crystal & space group & functional & average distance from the Pd site to its 10 nearest neighbors [Å] \\
\hline
monoclinic ordered PdGe$_{0.5}$Si$_{0.5}$ & P2$_{1}$/m & PBEsol & 2.688 \\
monoclinic ordered PdSi$_{0.25}$Ge$_{0.75}$ & Pm & r2SCAN & 2.723 \\
monoclinic Co1 Ge2 Pd3 Si2 & Pm & PBEsol & 2.668 \\
monoclinic Ge1 Ni2 Pd2 Si3 & Pm & PBEsol & 2.630 \\